First-principles data

crystal  space group  method  Reuss bulk modulus at 300 K by PBEsol [GPa]  measured
Ni3InAs  Pbcm, #57  PBEsol, Reuss's bound at 300 K  148  -
Ca5Rh6Sb6  Im-3m, #229  PBEsol, Reuss's bound at 300 K  85.9  -
Li4SrP2  R-3m, #166  PBEsol, Reuss's bound at 300 K  40.9  -
Ag3Tl7  P63mc, #186  PBEsol, Reuss's bound at 300 K  37.3  -
AlB2  P6/mmm  PBEsol, Reuss's bound at 300 K  174  bulk modulus = 170 GPa
rock salt PaAs  -  PBEsol, Reuss's bound at 300 K  123  -
NdRuSi3  I4mm, #107  PBEsol, Reuss's bound at 300 K  125  -
LiZr2S4  Fd-3m, #227  PBEsol, Reuss's bound at 300 K  59.3  -
SmThB4C4  P4/m, #83  PBEsol, Reuss's bound at 300 K  174  -
LiAg  Pnma  PBEsol, Reuss's bound at 300 K  44  -
SrPmAlO4  I4mm, #107  PBEsol, Reuss's bound at 300 K  155  -
YRu2B2  Fddd, #70  PBEsol, Reuss's bound at 300 K  186.9  -